Computed values

formula; case; functional; remark; result
2×1-reconstructed Si(001) with all other surface sites terminated by Cl; reaction SbH3(g) → SbH2* + H* (dissociative adsorption) at the two atoms of one dimer (bare Si and bare Si), A_cell = 2.36 nm²; transition-state theory on r2SCAN+rVV10; this method missed its lab check on barriers; "log_10 k(400 °C) for barrier crossing by the adsorbed reactant (k in s⁻¹) 9.9; log_10 k(600 °C) for barrier crossing by the adsorbed reactant (k in s⁻¹) 10.6; log_10 k(800 °C) for barrier crossing by the adsorbed reactant (k in s⁻¹) 11.0; log_10 k(1000 °C) for barrier crossing by the adsorbed reactant (k in s⁻¹) 11.3"
C substituting for Se in free-standing monolayer InSe; -; HSE06; not checked against measurements; formation energy when neutral (from graphite and solid Se) 5.12 eV
a 4-layer stack of GaSe in AbbA BccB CaaC AbbA stacking; sites lettered from the bottom, anions in capitals; rev-vdW-DF2; not checked against measurements; "out-of-plane distance between the interfacial atomic planes of layers 1 and 2 from the bottom 3.212 Å; out-of-plane distance between the interfacial atomic planes of layers 2 and 3 from the bottom 3.209 Å; out-of-plane distance between the interfacial atomic planes of layers 3 and 4 from the bottom 3.212 Å"
low-density non-crystalline InGaZnO4 (mass density 5.24 g/cm³); "H atom (of a hydroxyl; nearest O at 0.973 and 2.14 Å; its O has Ga at 1.89 Å (which has 4 O), Zn at 2.02 Å (4 O)) at interstitial H (charge +1; as a hydroxyl; nearest metals Ga at 2.4 Å, Zn at 2.5 Å, Ga at 2.7 Å, Ga at 3.4 Å and Zn at 3.5 Å)"; LAK on r2SCAN geometries; "such values missed their lab check, which had only other elements; a learned potential made the glass"; "²H QCC (C_Q) 0.274 MHz; asymmetry η_Q of the quadrupole coupling tensor 0.07"